Simulation summary

- NiAl (nickel monoaluminide) [Pm-3m, #221], free-standing 1.94 nm diameter [110] nanowire, 102-atom Al51Ni51 repeat unit: PBEsol on rescaled r2SCAN geometries DOS at E_F 0.491 states/(eV atom)
- Pd2Al3 [P-3m1, #164], free-standing 0.42 nm thick (11-20) film, 2-atomic-layer-thick film: RPBE on rescaled r2SCAN geometries DOS at E_F 0.766 states/(eV atom)